DFT results

theta-Al2O3 (C2/m), Hf on Al's site next to a vacancy of Al, charge +1, spin 3/2, on the Al site with 4 O at a mean 1.77 Å and the Al site with 4 O at a mean 1.77 Å, about Cs symmetry, nucleus: O with 2 Al at 1.80 to 1.89 Å, with the most spin, mean of 2 alike; DFT-HSE06 (remark: the ground state is unsure); integrated p spin density inside the atomic PAW sphere 0.675 electrons
baddeleyite-type HfO₂, Sc–Ta complex (Sc_Hf–Ta_Hf), charge -1, spin 1/2, about C1 symmetry, nucleus: O with 1 Hf at 2.01 Å, 1 Ta at 2.02 Å and 1 Sc at 2.15 Å, 2.02 Å from the atom with the most spin; DFT-HSE06; integrated p spin density inside the atomic PAW sphere 0.004 electrons
monoclinic ZrO₂ (P2₁/c, monoclinic), substitutional Sr impurity at the Zr site, charge -1, spin 1/2, about C1 symmetry, nucleus: O with 2 Zr at 2.04 to 2.11 Å, 1 O at 2.09 Å and 1 Sr at 2.38 Å, with the most spin; DFT-HSE06 (remark: this charge is never the stable one); integrated p spin density inside the atomic PAW sphere 0.479 electrons
HfZrO4 (Pc), C on O's site next to Mg on Hf's site, polar orthorhombic phase, Hf and Zr in alternate (001) planes, charge +1, spin 1/2, on the O site with 2 Hf and 1 Zr at a mean 2.11 Å, about C1 symmetry, nucleus: O with 1 C at 1.38 Å, 1 Mg at 2.12 Å, 1 Zr at 2.31 Å and 1 Hf at 2.67 Å, 1.38 Å from the atom with the most spin; DFT-HSE06 (remark: this charge is never the stable one); integrated p spin density inside the atomic PAW sphere 0.081 electrons
w-AlN, Zn–vacancy complex (Zn_Al–V_N), charge -1, spin 1/2, about Cs symmetry, nucleus: N with 4 Al at 1.87 to 1.89 Å, 1.88 Å from the atom with the most spin; DFT-HSE06; integrated p spin density inside the atomic PAW sphere 0.027 electrons